Calculated properties

* tetragonal MnFePd6 (P4/mmm, No. 123), ε_biax = -1.5% in the (001) plane: PBEsol net magnetic moment 1.1 μB per atom
* MgCr4S8 (R3m), +4.5% uniaxial strain along [11-20], other dimensions held: LDA net magnetic moment 0.8 μB per atom
* orthorhombic LuNiSn4 (Cmmm, No. 65): PBE net magnetic moment 0.0 μB per atom
* FeNiB2 (Amm2): PBEsol net magnetic moment 0.2 μB per atom